DFT results

LDA + Kubo-Greenwood on PBEsol geometries gives randomly placed Co atoms on Ru sites in Ru (P63/mmc) (12.0 per 100 lattice sites, begun with parallel moments, atoms at rest, averaged over directions) (remark: functionals differ widely on it) a residual electrical resistivity of the up-spin subband alone (initial moments taken as spin up) of 21 μΩ cm and a residual resistivity ρ_↓ of the spin channel antiparallel to the initial magnetic moments of 21 μΩ cm.